Computed values

Crystal & System & Theory & Remark & Result \\
\hline
aniline adsorbed on 4H-SiC(000-1), with one H on each top C atom & coverage 1.02 per nm², intact & rev-vdW-DF2//r²SCAN+rVV10 & not checked against measurements & E$_{slab}$+ads − E$_{slab}$ − E$_{ads}$,free -0.47 eV \\
CoCp2 adsorbed on Si(111), with one Cl on each top Si atom & molecular adsorption, coverage 0.87 nm⁻² & HSE06-D3//r²SCAN+rVV10 & not checked against measurements; the program warned about an electronic state; the gap nearly closes, so it's sensitive to the cell and method & E$_{slab}$+ads − E$_{slab}$ − E$_{ads}$,free -0.54 eV \\
Si2H6 adsorbed on Ru(10-15) precovered with 8.9 O per nm² & 1.35 nm² cell & RPBE//rev-vdW-DF2 & the same calculation in rev-vdW-DF2 missed its lab check on clean surfaces; it may split as it lands; the search may have missed a lower arrangement of the layer & chemisorption or physisorption energy (negative if bound) 0.03 eV \\
EtSH adsorbed on fluorinated monoclinic ZrO2(001), with 7.5 bridging F per nm² & coverage 0.93 per nm², intact & RPBE-D3//r²SCAN+rVV10 & not checked against measurements & E$_{slab}$+ads − E$_{slab}$ − E$_{ads}$,free -0.93 eV \\